Calculated properties

At the transition-state theory on optB88-vdW//r2SCAN+rVV10 (no better than guessing on published processes) level, the initial uptake of tetrakis(ethylmethylamido)hafnium after the inhibitor (dimethylamino)trimethylsilane (100 Pa; a full layer wherever it stays) on clean W(110) vs. a-Si₃N₄ bearing 4.3 NH₂/nm² and 4.3 NH/nm² (precursor pressure at the surface 10 Pa) (remark: r2SCAN+rVV10 missed its lab check on sticking probabilities; first steps on ideal surfaces, not a film's selectivity; one patch of a glass that a learned potential made; the slab has a lower form; this approach missed its lab check on selectivity; uptake on W(110) may be too high) shows a log10[uptake rate on W(110) / uptake rate on Si₃N₄] at 150 °C of -14.3, a log10[uptake rate on W(110) / uptake rate on Si₃N₄] at 250 °C of -13.5 and a log10[uptake rate on W(110) / uptake rate on Si₃N₄] at 350 °C of -11.9.